Computed values

cotunnite (lead(II) chloride) [Pnma], (110)-oriented surface, 7.2 Å thick by HSEsol => calculated band gap 4.2 eV; vs experiment: bulk PbCl2 (orthorhombic, Pnma): band gap 4.86 eV (5 K, from n=1 and n=2 excitons, assumed hydrogenic, exciton series)
monoclinic BiS₄SbSeSn₂ [Cm] by HSE06 hybrid DFT => calculated band gap 0.2 eV